Simulation summary

crystal; space group; case; functional; remark; uniaxial stress (+ tensile, − compressive) [GPa]
N; C2/c, monoclinic; +2% uniaxial strain along [001], other dimensions held; PBEsol+D3; doubtful: it relaxed to a cell whose proportions differ from the given one's by over 8%; 0.278
AgCs3Te; P63/m, hexagonal; -1.5% uniaxial strain along [0001], other dimensions held; r²SCAN-L; -; -0.399
Br2CsI4In2Y; P1, triclinic; +1% uniaxial strain along [001]; DFT (r2SCAN); -; 0.052
Au3Cu; Pm-3m; -4.5% uniaxial strain along [111]; DFT (r2SCAN); -; -5.175
Cl2HfI4Rb2; C2/m, monoclinic; +1% uniaxial strain along [100], other dimensions held; PET-OMat-S (machine-learned potential); -; 0.147
As2Cd; I4122, tetragonal; -2.25% uniaxial strain along [110], other dimensions held; TM; -; -1.935
Hf2Mn3Fe; R-3m; +1% uniaxial strain along [0001]; DFT (r2SCAN); doubtful; 2.314
Ca2AgO6I; R3; +4.5% uniaxial strain along [1-100], other dimensions held; DFT (r2SCAN); -; 6.678